Computed values

formula; space group; method; result
ScTeI; Pmmn; hybrid DFT (HSE06); calculated smallest valence-to-conduction band separation at the same k-point 1.37 eV
CaVF₇; Imma; r²SCAN+rVV10; formation enthalpy -3.3 eV atom⁻¹
Cs₂AgTaS₄; C2; hybrid DFT (HSE06); calculated band gap 3.4 eV
NaInSe2; R-3m; DFT (r2SCAN); r2SCAN high-frequency relative permittivity 6.42
Li₂ScPb; Fm-3m; DFT (r2SCAN); formation enthalpy -0.3 eV atom⁻¹
KFeTe₂; C2/c; DFT (r2SCAN); "highest magnetic moment on any atom 3.33 Bohr magnetons; saturation magnetization 0.00 T; min(E_non-FM) − EFM -343 meV per magnetic atom"
LaScSb2; R-3m; DFT (r2SCAN); cell volume per atom 30 Å3/atom
Mn₂NiAuSb₂; I-42d; DFT (r2SCAN); "highest magnetic moment on any atom 4.15 Bohr magnetons; saturation magnetization 0.90 T; modulus of the electron spin polarization P(EF) 85 %; min(E_non-FM) − EFM 97 meV per magnetic atom"
SbHCl₂; Pnma; r²SCAN+D4; magnetization M 0.0 μ_B/atom
LiCoAl₂; P4₂/mnm; DFT-PBE; "D_calc 3.27 g/cc; cohesive energy Ec 3.64 eV atom⁻¹; D(EF) 0.59 per eV per atom"
HgReCl₆; C2; r²SCAN+rVV10; formation enthalpy -0.9 eV atom⁻¹
Ti3Os2Ir; P-3m1; DFT (r2SCAN); cell volume per atom 15 Å3/atom